DFT results

compound & space group & system & functional & remark & result \\
\hline
La2AgPb & No. 225 & - & PBEsol & doubtful: the average over energy may be far from the value at the Fermi level itself, and can even change the other way & density of states N(E) averaged over approximately E_F ± 0.4 eV 0.865 states/eV per atom \\
BaCu3Si & No. 129 & - & vdW-DF-cx & - & density of states N(E) averaged over approximately E_F ± 0.4 eV 0.474 states/eV per atom \\
Nb6GeSb & P-4m2 & 2 + 2 superlattice & MS-B86bl & - & density of states N(E) averaged over approximately E_F ± 0.4 eV 0.908 states/eV per atom \\
Hf4MnFeIr2 & No. 129 & superlattice, 2/2 stacking & PBEsol & - & density of states N(E) averaged over approximately E_F ± 0.4 eV 0.492 states/eV per atom; spin polarization near E_F 30.30 %; highest spin magnetic moment among all atomic sites 1.153 Bohr magnetons; MCA energy (positive for easy-axis anisotropy) 0.013 meV atom⁻¹; MAE per unit volume (positive for easy-axis anisotropy) 0.125 MJ/m³; μ_orb of the most magnetic element 0.015 Bohr magnetons \\
1T-NbS2 & P-3m1 & - & OFR2 & - & density of states N(E) averaged over approximately E_F ± 0.4 eV 0.534 states/eV per atom \\
CuAsSe & No. 62 & - & MGGAC & - & density of states N(E) averaged over approximately E_F ± 0.4 eV 0.097 states/eV per atom \\
VWC2 & No. 44 & - & LDA & - & density of states N(E) averaged over approximately E_F ± 0.4 eV 0.666 states/eV per atom \\
NbMo2 & No. 164 & - & rev-vdW-DF2 & - & density of states N(E) averaged over approximately E_F ± 0.4 eV 0.554 states/eV per atom \\
CaPd2SiP & No. 107 & - & optB88-vdW & - & density of states N(E) averaged over approximately E_F ± 0.4 eV 0.438 states/eV per atom \\
Mg4Ru2CuAg & No. 123 & superlattice, 3/3 stacking & r2SCAN & - & density of states N(E) averaged over approximately E_F ± 0.4 eV 0.458 states/eV per atom \\
TiAlRu & No. 47 & superlattice, 1/1 stacking & r2SCAN & - & density of states N(E) averaged over approximately E_F ± 0.4 eV 0.671 states/eV per atom \\
AgCu2 & No. 63 & - & r2SCAN & - & density of states N(E) averaged over approximately E_F ± 0.4 eV 0.271 states/eV per atom \\